Calculated properties

An ordered monolayer of the carboxylic acid C9H18O2 (R-COOH → RCOO* + ½ H2, R = octyl) on pristine (110) facet of Mo was studied in rev-vdW-DF2 (remark: this kind of calculation missed its lab check; at one density or more, a carboxylate has bent over, and binds through its carbon too), where its coverage Γ of lowest E per molecule (tested at 3.58, 4.09 and 4.77) equals 3.58 molecules/nm².
Within r2SCAN+rVV10 on rev-vdW-DF2 geometries, an ordered monolayer of the carboxylic acid C12H22O2 (R-COOH → RCOO* + ½ H2, R = undec-10-enyl) on bare Cu(111) (remark: this kind of calculation missed its lab check) is found to have a coverage Γ of lowest E per molecule (tested at 3.64, 4.55 and 5.21) of 5.21 molecules/nm².
Within optB88-vdW on rev-vdW-DF2 geometries, an ordered monolayer of the alkyne C6H10 (R-C≡CH → RCC* + ½ H2, R = butyl) on unmodified TiN (100) surface (remark: this kind of calculation missed its lab check) is found to have a coverage Γ of lowest E per molecule (tested at 3.2, 3.74 and 4.48) of 3.20 molecules/nm².
Within BEEF-vdW on rev-vdW-DF2 geometries, an ordered monolayer of the thiol C11H24S (R-SH → RS* + ½ H2, R = undecyl) on bare Co(0001) (remark: this kind of calculation missed its lab check) is found to have a coverage Γ of lowest E per molecule (tested at 3.81, 4.76 and 5.44) of 3.81 molecules/nm².
Within r2SCAN+rVV10 on rev-vdW-DF2 geometries, an ordered monolayer of the phosphonic acid C10H6F17O3P (R-PO(OH)2 → RPO3H* + H*, R = 1H,1H,2H,2H-perfluorodecyl, H* on a surface anion) on unmodified Cu₂O (111) surface (remark: this kind of calculation missed its lab check; a non-stoichiometric surface may be more stable; at one density or more, includes a rearrangement of the surface; at one density or more, a proton has passed between the heads, so the equation gives their average form; at one density or more, protons moved, so the layer isn't quite the equation's product) is found to have a coverage Γ of lowest E per molecule (tested at 1.61, 2.15 and 3.23) of 2.15 molecules/nm².
Within BEEF-vdW on rev-vdW-DF2 geometries, an ordered monolayer of the phosphonic acid C12H27O3P (R-PO(OH)2 → RPO3H* + H*, R = dodecyl, H* on a surface anion) on bare monoclinic HfO2(001) (remark: this kind of calculation missed its lab check; at one density or more, includes a rearrangement of the surface; at one density or more, protons moved, so the layer isn't quite the equation's product) is found to have a grafting density that minimizes the energy per molecule (candidates 2.53 and 3.79) of 2.53 molecules/nm².
Within r2SCAN+rVV10 on rev-vdW-DF2 geometries, an ordered monolayer of the phosphonic acid C4H11O3P (R-PO(OH)2 → RPO3* + H2, R = butyl) on pristine (110) facet of W (remark: this kind of calculation missed its lab check) is found to have a coverage Γ of lowest E per molecule (tested at 3.54, 4.04 and 4.72) of 4.72 molecules/nm².
Within rev-vdW-DF2, an ordered monolayer of the phosphonic acid C11H25O4P (R-PO(OH)2 → RPO3H* + H*, R = 11-hydroxyundecyl, H* on a surface anion) on bare anatase TiO₂(101) slab (remark: this kind of calculation missed its lab check; at one density or more, protons moved, so the layer isn't quite the equation's product) is found to have a coverage Γ of lowest E per molecule (tested at 2.58, 3.45 and 5.17) of 2.58 molecules/nm².
An ordered monolayer of the phosphonic acid C12H11O3P (R-PO(OH)2 → RPO3H* + H*, R = biphenyl-4-yl, H* on a surface anion) on bare monoclinic WO3(001) was studied in rev-vdW-DF2 (remark: this kind of calculation missed its lab check; at one density or more, protons moved, so the layer isn't quite the equation's product), where its grafting density that minimizes the energy per molecule (candidates 1.84 and 3.69) equals 3.69 molecules/nm².
Within optB88-vdW on rev-vdW-DF2 geometries, an ordered monolayer of the thiol C18H38S (R-SH → RS* + ½ H2, R = octadecyl) on pristine (111) facet of Ir (remark: this kind of calculation missed its lab check) is found to have a coverage Γ of lowest E per molecule (tested at 3.93, 4.49 and 5.24) of 3.93 molecules/nm².
An ordered monolayer of the carboxylic acid C19H38O2 (R-COOH → RCOO* + H*, R = octadecyl, H* on a surface anion) on bare α-Al2O3(0001) was studied in r2SCAN+rVV10 on rev-vdW-DF2 geometries (remark: this kind of calculation missed its lab check; at one density or more, a surface atom has sunk, which raises the work function, and another form may be as low), where its coverage Γ of lowest E per molecule (tested at 2.56, 3.41 and 5.11) equals 3.41 molecules/nm².
Within optB88-vdW on rev-vdW-DF2 geometries, an ordered monolayer of the phosphonic acid C18H39O3P (R-PO(OH)2 → RPO3H* + H*, R = octadecyl, H* on a surface anion) on bare monoclinic ZrO2(-111) (remark: this kind of calculation missed its lab check; at one density or more, a proton has passed between the heads, so the equation gives their average form; at one density or more, protons moved, so the layer isn't quite the equation's product) is found to have a grafting density that minimizes the energy per molecule (candidates 2.25 and 4.51) of 2.25 molecules/nm².
Within r2SCAN+rVV10 on rev-vdW-DF2 geometries, an ordered monolayer of the silanetriol C4H12O3Si (O-H* + R-Si(OH)3 → O-Si(OH)2R* + H2O, R = butyl) on (101)-oriented α-cristobalite SiO₂ with 4.9 × 10¹⁴ single ≡Si-OH groups per cm² (remark: this kind of calculation missed its lab check; the silanes aren't cross-linked) is found to have a grafting density that minimizes the energy per molecule (candidates 2.45 and 4.9) of 2.45 molecules/nm².
An ordered monolayer of the phosphonic acid C4H11O3P (R-PO(OH)2 → RPO3* + H2, R = butyl) on bare Ru(0001) was studied in optB88-vdW on rev-vdW-DF2 geometries (remark: this kind of calculation missed its lab check), where its coverage Γ of lowest E per molecule (tested at 3.17, 3.97 and 4.54) equals 3.97 molecules/nm².
An ordered monolayer of the alkyne C20H38 (Si-H* + R-C≡CH → Si-CH=CHR*, R = octadecyl) on Si(111) surface whose outermost atoms are each bonded to one terminal H was studied in rev-vdW-DF2 (remark: this kind of calculation missed its lab check), where its coverage Γ of lowest E per molecule (tested at 3.13, 3.91 and 5.21) equals 3.91 molecules/nm².
An ordered monolayer of the phosphonic acid C4H11O3P (R-PO(OH)2 → RPO3H* + ½ H2, R = butyl) on pristine (111) facet of Au was studied in optB88-vdW on rev-vdW-DF2 geometries (remark: this kind of calculation missed its lab check; without the herringbone reconstruction), where its coverage Γ of lowest E per molecule (tested at 3.43, 3.92 and 4.58) equals 4.58 molecules/nm².